Task: estimate the DFT-r2SCAN result for MgCdZn3Se5 (R3m).
Answer: formation energy per atom -0.93 eV atom⁻¹

Q: What does LAK give for Mg3HfTi2Ir3Al3 (Imm2) (remark: doubtful: it includes the strain energy of another functional's geometry)?
A: The formation energy per atom is -0.77 eV atom⁻¹.

Q: What does DFT (LDA) give for 3R-ScCuO2 (remark: doubtful: it includes the strain energy of another functional's geometry)?
A: The formation energy per atom is -2.69 eV atom⁻¹.

Q: What does DFT (LDA) give for Cs2LiOCl (P4/mmm)?
A: The formation energy per atom is -1.74 eV atom⁻¹.

Q: What does r2SCAN+rVV10 give for Y2CuZnAs2O2 (P-4m2)?
A: The formation energy per atom is -2.01 eV atom⁻¹.

Q: What does r2SCAN-L give for HfNi2Cu (I4/mmm)?
A: The formation energy per atom is -0.36 eV atom⁻¹.

Q: What does DFT-PBEsol give for W2IrCuAl2 (F222)?
A: The formation energy per atom is -0.10 eV atom⁻¹.

Task: estimate the DFT (LDA) result for ZnMgPtSb (F-43m).
Answer: formation energy per atom -0.21 eV atom⁻¹

Task: estimate the AM05 result for TaPd (P4/mmm).
Answer: formation energy per atom -0.31 eV atom⁻¹

Task: estimate the MACE-MPA-0 (machine-learned potential) result for Nb4V2Mo3 (P-3m1).
Answer: formation energy per atom -0.06 eV atom⁻¹

Q: What does PBEsol+SOC give for Tl3ClBr2 (P-3m1)?
A: The formation energy per atom is -0.84 eV atom⁻¹.

Task: estimate the DFT-r2SCAN result for NaYS2 (P-3m1).
Answer: formation energy per atom -2.11 eV atom⁻¹

Q: What does rev-vdW-DF2 give for SnInPSe (P3m1)?
A: The formation energy per atom is -0.21 eV atom⁻¹.

Task: estimate the PET-MAD-S 1.6 (machine-learned potential) result for BaLa2Se4 (Fd-3m).
Answer: formation energy per atom -2.27 eV atom⁻¹

Q: What does r2SCAN+SOC give for SbGa3P3As (R3m)?
A: The formation energy per atom is -0.21 eV atom⁻¹.

Task: estimate the PET-MAD-S 1.6 (machine-learned potential) result for Zr2Si2TeSe (P4mm).
Answer: formation energy per atom -1.04 eV atom⁻¹